{"compound": "non-crystalline Zr0.57Ta0.27Al0.16O2.055", "method": "r2SCAN+rVV10", "remark": "a learned potential made the glass", "electronic dielectric constant": 4.45, "static dielectric constant": 20.7}